Simulation summary

## tetragonal GaAl₂EuSi [I4mm, no. 107]
PBEsol results
N(E) within ~0.2 eV of E_F: 0.549 states/eV per atom
spin polarization around the Fermi energy: 32.10 %
Hill-averaged shear modulus G_H: 28.87 GPa
VRH-averaged elastic modulus E: 76.50 GPa
single-crystal elastic constant C11: 98.42 GPa
single-crystal elastic constant C12: 59.12 GPa

## trigonal MoNbSeTe₃ [P3m1, no. 156], (0001)-plane biaxial strain: +3%, cell clamped out of plane
r²SCAN+rVV10 results
remark: doubtful: two programs disagree under rVV10
N(E) within ~0.2 eV of E_F: 0.274 states/eV per atom

## tetragonal Ga₂PtPdCa [I-4m2, no. 119]
PBEsol results
N(E) within ~0.2 eV of E_F: 0.447 states/eV per atom
Hill-averaged shear modulus G_H: 33.53 GPa
VRH-averaged elastic modulus E: 90.29 GPa
single-crystal elastic constant C11: 116.3 GPa
single-crystal elastic constant C12: 77.23 GPa
single-crystal elastic constant C13: 88.84 GPa

## rhombohedral Ga₂AsTe [R-3m, no. 166]
r2SCAN results
N(E) within ~0.2 eV of E_F: 0.262 states/eV per atom
mean carrier speed at the Fermi energy: 10.12 10⁵ m/s

## monoclinic W₂VCN₂ [C2, no. 5], 5 GPa
HSE06 results
N(E) within ~0.2 eV of E_F: 0.277 states/eV per atom

## HfZr2TiN4 [Pmmm]
HSE06 results
N(E) within ~0.2 eV of E_F: 0.278 states/eV per atom

## In2Al2N3Sb [Pm], +3% biaxial strain in the (100) plane, other dimensions held
r2SCAN results
N(E) within ~0.2 eV of E_F: 0.113 states/eV per atom
strain energy per atom: 22.18 meV atom⁻¹
avg. in-plane stress (+ = tension): 6.654 GPa

## trigonal Ga₂Cu₃Ni [P-3m1, no. 164]
r2SCAN results
N(E) within ~0.2 eV of E_F: 0.495 states/eV per atom

## MgPt2Ni [Cmmm]
LDA results
N(E) within ~0.2 eV of E_F: 1.021 states/eV per atom
mean carrier speed at the Fermi energy: 3.463 10⁵ m/s
maximum spin magnetic moment on a single atom: 0.000 Bohr magnetons

## orthorhombic AlGaPN [Pmm2, no. 25]
PBEsol results
N(E) within ~0.2 eV of E_F: 0.098 states/eV per atom
Hill-averaged shear modulus G_H: 64.02 GPa
VRH-averaged elastic modulus E: 163.3 GPa
ν_H: 0.276
empirically predicted hardness H_V: 9.666 GPa
longitudinal sound velocity v_l (polycrystalline): 7.280 km s⁻¹

## tetragonal ordered CuS₀.₅Te₀.₅ [P-4m2, no. 115]
r2SCAN results
N(E) within ~0.2 eV of E_F: 0.596 states/eV per atom
mean carrier speed at the Fermi energy: 4.872 10⁵ m/s
Drude plasma energy ħω_p averaged over directions: 4.735 eV
Drude ħω_p (ab-plane component): 5.247 eV
ω_p ∥ c: 3.493 eV
directionally averaged resistivity–mean free path product: 13.42 10⁻¹⁶ Ω m²

## cubic InAu₄Sr [F-43m, no. 216]
rev-vdW-DF2 results
N(E) within ~0.2 eV of E_F: 0.583 states/eV per atom

## Au2Al [I4/mcm]
MS-PBEl results
remark: doubtful
N(E) within ~0.2 eV of E_F: 0.209 states/eV per atom

## orthorhombic PdNb₂ [Fmmm, no. 69], under biaxial strain of +0.5% in the (100) plane
PBEsol results
N(E) within ~0.2 eV of E_F: 0.716 states/eV per atom
mean carrier speed at the Fermi energy: 5.075 10⁵ m/s
strain energy per atom: 0.406 meV atom⁻¹
avg. in-plane stress (+ = tension): 0.827 GPa

## rhombohedral SnCuAu₂ [R3m, no. 160]
LDA results
N(E) within ~0.2 eV of E_F: 0.348 states/eV per atom
mean carrier speed at the Fermi energy: 9.511 10⁵ m/s

## rhombohedral Zn₃BaSi [R3m, no. 160]
HSE12s results
N(E) within ~0.2 eV of E_F: 0.496 states/eV per atom